Al3InP4 [P-43m, no. 215], rhodium dopant on an aluminum site, chemically ordered alloy
functional: DFT (r2SCAN)
remark: the spin is unsure
no. of unpaired electrons for defect charge +2: 0.0
no. of unpaired electrons for defect charge +1: 1
local magnetic moment on the Rh atom in charge state +1, within its PAW sphere: 0.42 μ_B

AlInP2 [P-4m2, no. 115], tin dopant on an aluminum site
functional: DFT (r2SCAN)
no. of unpaired electrons for defect charge +1: 0.0
no. of unpaired electrons for defect charge 0: 1

rhombohedral aluminium fluoride, vanadium dopant on an aluminum site
functional: DFT (r2SCAN)
no. of unpaired electrons for defect charge +2: 0.0
no. of unpaired electrons for defect charge +1: 1
no. of unpaired electrons for defect charge 0: 2
no. of unpaired electrons for defect charge -1: 3
local magnetic moment on the V atom in charge state +1, within its PAW sphere: 0.96 μ_B
local magnetic moment on the V atom in charge state 0, within its PAW sphere: 1.85 μ_B

tellurantimony (antimony(III) telluride), interstitial iron
functional: r²SCAN+rVV10
remark: a lower state may be missing
no. of unpaired electrons for defect charge +2: 4
no. of unpaired electrons for defect charge +1: 3
no. of unpaired electrons for defect charge 0: 2
local magnetic moment on the Fe atom in charge state +2, within its PAW sphere: 3.21 μ_B
local magnetic moment on the Fe atom in charge state +1, within its PAW sphere: 2.96 μ_B
local magnetic moment on the Fe atom in charge state 0, within its PAW sphere: 2.50 μ_B

HZO (HfZrO4) [P21, no. 4], strontium dopant on a zirconium site, chemically ordered alloy
functional: DFT (r2SCAN)
no. of unpaired electrons for defect charge +2: 0.0
no. of unpaired electrons for defect charge 0: 0.0
no. of unpaired electrons for defect charge -1: 1
no. of unpaired electrons for defect charge -2: 0.0

zinc-blende ZnS [F-43m], interstitial W
functional: DFT (r2SCAN)
remark: the spin is unsure; a lower state may be missing
no. of unpaired electrons for defect charge +3: 3
no. of unpaired electrons for defect charge +2: 2
no. of unpaired electrons for defect charge +1: 1
no. of unpaired electrons for defect charge 0: 0.0
no. of unpaired electrons for defect charge -1: 3
local magnetic moment on the W atom in charge state +3, within its PAW sphere: 2.25 μ_B

ZnMgSe2 [P-4m2, no. 115], indium dopant on a magnesium site, chemically ordered alloy
functional: r²SCAN+rVV10
no. of unpaired electrons for defect charge +1: 0.0
no. of unpaired electrons for defect charge 0: 1

hexagonal lanthana [P-3m1, no. 164], platinum dopant on a lanthanum site
functional: DFT (r2SCAN)
remark: the spin is unsure
no. of unpaired electrons for defect charge -3: 0.0
local magnetic moment on the Pt atom in charge state +6, within its PAW sphere: 0.79 μ_B
local magnetic moment on the Pt atom in charge state +5, within its PAW sphere: 0.66 μ_B
local magnetic moment on the Pt atom in charge state +4, within its PAW sphere: 0.37 μ_B
local magnetic moment on the Pt atom in charge state +2, within its PAW sphere: 0.43 μ_B

rutile magnesium fluoride [P42/mnm, no. 136], iridium dopant on a magnesium site
functional: DFT (r2SCAN)
remark: the spin is unsure
no. of unpaired electrons for defect charge +2: 1
no. of unpaired electrons for defect charge +1: 0.0
no. of unpaired electrons for defect charge 0: 1
no. of unpaired electrons for defect charge -1: 2
no. of unpaired electrons for defect charge -2: 1
no. of unpaired electrons for defect charge -3: 0.0

Al7ScN8 [Cm, no. 8], interstitial tantalum, chemically ordered alloy
functional: DFT (r2SCAN)
remark: the spin is unsure; a lower state may be missing
no. of unpaired electrons for defect charge -1: 0.0